## the aqueous cleavage of the Si-O bond of Si(OSiH3)2(CH3)-OSiH3 (a cluster model of a low-k organosilicate) by water (helped by H2SO4), 3 further explicit waters, etchant at 1 mol/L, its parts already together, associative path
ωB97M-V/SMD//B3LYP-D4 results
remark: this method missed its lab check
largest free energy barrier at 25 °C measured from the reactants or any preceding minimum: 83.4 kJ mol⁻¹
log₁₀(k_TST/s⁻¹) per bond (25 °C, [preassociated etchant] = 1 M): -1.8

## the aqueous cleavage of the Sn-O bond of Sn(OH)3-OSi(OH)3 (a cluster model of a silicate of Sn) by water, 3 further explicit waters, in pure water, hydrolysis
PBE0-D3(BJ)/SMD//B3LYP-D4 results
remark: this method missed its lab check; rough, as its top isn't a saddle; the metal has fewer neighbors than in many solids, so may react far more easily than its film; the metal may hold too few waters; ωB97M-V's barriers on metals are below measured ones; forms with a further bridge, which can be much lower, were left out
largest free energy barrier at 25 °C measured from the reactants or any preceding minimum: 37.6 kJ mol⁻¹
per-bond log10 TST rate (rate in s⁻¹) in water alone at T = 25 °C: 6.2

## aqueous Al-O scission with Cl⁻ as the etching species (Al(OH)2(H2O)-OAl(OH)2(H2O) cluster for Al2O3), 3 further explicit waters, etchant at 1 mol/L, a path on which the metal first binds the new group
r2SCAN-D4/SMD//B3LYP-D4 results
remark: this method missed its lab check; the metal has fewer neighbors than in many solids, so may react far more easily than its film; the metal may hold too few waters; ωB97M-V's barriers on metals are below measured ones; forms with a further bridge, which can be much lower, were left out
largest free energy barrier at 25 °C measured from the reactants or any preceding minimum: 45.6 kJ mol⁻¹
log10 of the Eyring rate constant per bond (s⁻¹) at 25 °C and 1 M etchant: 4.8

## breaking of the Si–O bond by aqueous HF plus H3O⁺ in a Si(OSiH3)2(NH2)-OSiH3 cluster representing silicon oxynitride, 3 further explicit waters, etchant at 1 mol/L, its parts already together, an alternative to the lowest path found, associative path
ωB97M-V/SMD//B3LYP-D4 results
remark: this method missed its lab check
largest free energy barrier at 25 °C measured from the reactants or any preceding minimum: 45.3 kJ mol⁻¹